{"compound": "CrSAt", "space_group": "Pmmn", "method": "r²SCAN+rVV10 shifted to the HSE06 gap", "direct absorption onset at α = 10 μm⁻¹ [eV]": 1.87}
{"compound": "trigonal Ba4Cr2NbS9", "space_group": "#150", "method": "r²SCAN shifted to the HSE06 gap", "direct absorption onset at α = 10 μm⁻¹ [eV]": 3.13}